Computed values

monoclinic nickel thorium iodide (NiThI) (C2/m) by r2SCAN+rVV10 => theoretical band gap with SOC 0.00 eV
tetragonal Zr<sub>2</sub>IrPtCu<sub>2</sub>Al<sub>2</sub> (P-4m2) by r²SCAN => theoretical band gap with SOC 0.00 eV